DFT results

With PBEsol on HSE06 geometries, we obtain for the B$_\text{Ga}$–Ca$_\text{Ga}$ center in hexagonal GaN (charge 0, spin 1/2, about Cs symmetry, nucleus: Ga with 4 N at 1.93 to 1.96 Å, 1.96 Å from the atom with the most spin) a ⁶⁹Ga quadrupolar coupling constant C$_{Q}$ of 9.34 MHz and an atomic spin population (Voronoi partitioning) of 0.000 electrons.